Simulation summary

gaseous Cu(hfac)(vtms), name: (hexafluoroacetylacetonato)(vinyltrimethylsilane)copper / G0W0@ωB97X-D3(BJ)//ωB97X-D3(BJ) (remark: not checked against measurements) / binding energy of occupied level 31 counted down from the HOMO, degenerate levels counted once 20.3 eV / binding energy of occupied level 32 counted down from the HOMO, degenerate levels counted once 20.8 eV / binding energy of occupied level 33 counted down from the HOMO, degenerate levels counted once 21.8 eV / binding energy of occupied level 34 counted down from the HOMO, degenerate levels counted once 22.3 eV / binding energy of occupied level 35 counted down from the HOMO, degenerate levels counted once 23.2 eV / binding energy of occupied level 36 counted down from the HOMO, degenerate levels counted once 23.6 eV
gaseous Co(acac)(C4H6), name: (acetylacetonato)(butadiene)cobalt / G0W0@ωB97X-D3(BJ)//ωB97X-D3(BJ) (remark: not checked against measurements; spin-contaminated) / binding energy of occupied level 31 counted down from the HOMO, degenerate levels counted once 16.1 eV / binding energy of occupied level 32 counted down from the HOMO, degenerate levels counted once 16.2 eV / binding energy of occupied level 33 counted down from the HOMO, degenerate levels counted once 16.9 eV / binding energy of occupied level 34 counted down from the HOMO, degenerate levels counted once 17.4 eV / binding energy of occupied level 35 counted down from the HOMO, degenerate levels counted once 17.8 eV / binding energy of occupied level 36 counted down from the HOMO, degenerate levels counted once 19.1 eV
gaseous Rh(C5Me5)(cod), name: (1,5-cyclooctadiene)(pentamethylcyclopentadienyl)rhodium / G0W0@ωB97X-D3(BJ)//ωB97X-D3(BJ) (remark: not checked against measurements) / binding energy of occupied level 31 counted down from the HOMO, degenerate levels counted once 23.7 eV / binding energy of occupied level 32 counted down from the HOMO, degenerate levels counted once 24.1 eV / binding energy of occupied level 33 counted down from the HOMO, degenerate levels counted once 25.3 eV / binding energy of occupied level 34 counted down from the HOMO, degenerate levels counted once 26.7 eV
gaseous Ir(thd)(CO), name: carbonyl(2,2,6,6-tetramethyl-3,5-heptanedionato)iridium / G0W0@ωB97X-D3(BJ)//ωB97X-D3(BJ) (remark: not checked against measurements) / binding energy of occupied level 31 counted down from the HOMO, degenerate levels counted once 26.0 eV / binding energy of occupied level 32 counted down from the HOMO, degenerate levels counted once 31.9 eV / binding energy of occupied level 33 counted down from the HOMO, degenerate levels counted once 33.6 eV